formula	space group	functional	cell volume per atom [A^3/atom]
triclinic Mg4Ni6SbO12	P1	PBE+U	15.9
NbPt2Si3	Pmc21	PET-OMat-S (machine-learned potential)	15.6